Simulation summary

compound & case & functional & remark & result \\
\hline
binding of Cl⁻ to [NbCl5(H2O)] in water to give [NbCl6]⁻ and H2O & - & PBE0-D3(BJ)/SMD//B3LYP-D4 with no outer waters & the same calculation in ωB97M-V/SMD missed its lab check; the method's mean absolute error on like measurements is 8.8 log units & log10 of the binding constant at 25 °C 11.5 \\
HO2⁻ binding to [Ce(HO2)2(H2O)5]⁺ in water to give [Ce(HO2)3(H2O)3] with release of 2 H2O & ligand, in any protonation state: peroxide & ωB97M-V/SMD//B3LYP-D4 with no outer waters & this method missed its lab check; the method's mean absolute error on like measurements is 8.1 log units & log10 of the binding constant at 25 °C 9.9; standard Gibbs energy of reaction at 25 °C -56.3 kJ/mol \\
formation of [Co(C2H8N2)2(H2O)2]²⁺ from [Co(C2H8N2)(H2O)4]²⁺ and C2H8N2 with release of 2 H2O in aqueous solution & ligand, in any protonation state: ethylenediamine & PBE0-D3(BJ)/SMD//B3LYP-D4 with 12 explicit outer waters & the same calculation in ωB97M-V/SMD missed its lab check; the method's mean absolute error on like measurements is 2.2 log units; a structure keeps a stray imaginary mode & log10 of the binding constant at 25 °C 9.0 \\
the aqueous equilibrium [LaCl(H2O)7]²⁺ + Cl⁻ ⇌ [LaCl2(H2O)7]⁺ & - & PBE0-D3(BJ)/SMD//B3LYP-D4 with 12 explicit outer waters & the same calculation in ωB97M-V/SMD missed its lab check; the method's mean absolute error on like measurements is 2.2 log units; a species may have a lower form; a species often fell apart among outer waters & log10 of the binding constant at 25 °C -4.8 \\
aqueous equilibrium [AuI2]⁻ + I⁻ ⇌ [AuI3]²⁻ & - & ωB97M-V/SMD//B3LYP-D4 with 12 explicit outer waters plus a DLPNO-CCSD(T) correction found without them & the same calculation in ωB97M-V/SMD missed its lab check; the method's mean absolute error on like measurements is 2.3 log units; a species often fell apart among outer waters & log10 of the binding constant at 25 °C -7.0 \\
the aqueous equilibrium [Pb(H2O)6]²⁺ + C6H5N3 ⇌ [Pb(C6H5N3)(H2O)4]²⁺ + 2 H2O & ligand, in any protonation state: benzotriazole & LC-ωPBE-D3(BJ)/SMD//B3LYP-D4 with no outer waters & the same calculation in ωB97M-V/SMD missed its lab check; the method's mean absolute error on like measurements is 8.8 log units & log10 of the binding constant at 25 °C 0.0 \\
displacement of H2O from [FeF4(H2O)2]⁻ by F⁻ to form [FeF5(H2O)]²⁻ in water & - & r²SCAN-D4/SMD//B3LYP-D4 with 12 explicit outer waters & the same calculation in ωB97M-V/SMD missed its lab check; the method's mean absolute error on like measurements is 1.9 log units & log10 of the binding constant at 25 °C -0.9 \\
formation of [Cu(C5H5N)(H2O)4]²⁺ from [Cu(H2O)6]²⁺ and C5H5N with release of 2 H2O in aqueous solution & ligand, in any protonation state: pyridine & LC-ωPBE-D3(BJ)/SMD//B3LYP-D4 with no outer waters & the same calculation in ωB97M-V/SMD missed its lab check; the method's mean absolute error on like measurements is 8.8 log units & log10 of the binding constant at 25 °C 7.2 \\
the aqueous equilibrium [Ru(H2O)6]³⁺ + HS⁻ ⇌ [Ru(HS)(H2O)5]²⁺ + H2O & ligand, in any protonation state: sulfide & ωB97M-V/SMD//B3LYP-D4 with no outer waters & this method missed its lab check; the method's mean absolute error on like measurements is 8.1 log units & log10 of the binding constant at 25 °C 26.6; standard Gibbs energy of reaction at 25 °C -151.9 kJ/mol \\
displacement of H2O from [ZrCl5(H2O)]⁻ by Cl⁻ to form [ZrCl6]²⁻ in water & - & r²SCAN-D4/SMD//B3LYP-D4 with no outer waters & the same calculation in ωB97M-V/SMD missed its lab check; the method's mean absolute error on like measurements is 8.8 log units & log10 of the binding constant at 25 °C 4.5 \\
aqueous equilibrium [HfCl2(H2O)5]²⁺ + Cl⁻ ⇌ [HfCl3(H2O)5]⁺ & - & LC-ωPBE-D3(BJ)/SMD//B3LYP-D4 with no outer waters & the same calculation in ωB97M-V/SMD missed its lab check; the method's mean absolute error on like measurements is 8.8 log units & log10 of the binding constant at 25 °C 6.8 \\
aqueous-phase ligand substitution step [Cu(NH2OH)(H2O)5]²⁺ + NH2OH ⇄ [Cu(NH2OH)2(H2O)4]²⁺ + H2O & ligand, in any protonation state: hydroxylamine & PBE0-D3(BJ)/SMD//B3LYP-D4 with no outer waters & the same calculation in ωB97M-V/SMD missed its lab check; the method's mean absolute error on like measurements is 8.8 log units & log10 of the binding constant at 25 °C 5.0 \\
[Ga(H2O)6]3+ + C2H4NO2- = [Ga(C2H4NO2)(H2O)4]2+ + 2 H2O (aqueous) & ligand, in any protonation state: acetohydroxamate & PBE0-D3(BJ)/SMD//B3LYP-D4 with no outer waters & the same calculation in ωB97M-V/SMD missed its lab check; the method's mean absolute error on like measurements is 8.8 log units & log10 of the binding constant at 25 °C 26.7 \\
the aqueous equilibrium [Zn(H2O)6]²⁺ + NCS⁻ ⇌ [Zn(NCS)(H2O)5]⁺ + H2O & ligand, in any protonation state: thiocyanate & ωB97M-V/SMD//B3LYP-D4 with 12 explicit outer waters plus a DLPNO-CCSD(T) correction found without them & the same calculation in ωB97M-V/SMD missed its lab check; the method's mean absolute error on like measurements is 2.3 log units & log10 of the binding constant at 25 °C 3.0 \\
the aqueous equilibrium [AgCl(H2O)3] + Cl⁻ ⇌ [AgCl2]⁻ + 3 H2O & - & ωB97M-V/SMD//B3LYP-D4 with 12 explicit outer waters & this method missed its lab check; the method's mean absolute error on like measurements is 1.8 log units & log10 of the binding constant at 25 °C 1.9; standard Gibbs energy of reaction at 25 °C -11.0 kJ/mol \\
substitution equilibrium [Ga(H2O)6]³⁺ + F⁻ ⇄ [GaF(H2O)5]²⁺ + H2O in aqueous medium & - & DLPNO-CCSD(T)/CBS//B3LYP-D4 plus ωB97M-V/SMD solvation with no outer waters & the same calculation in ωB97M-V/SMD missed its lab check; the method's mean absolute error on like measurements is 9.5 log units & log10 of the binding constant at 25 °C 25.7 \\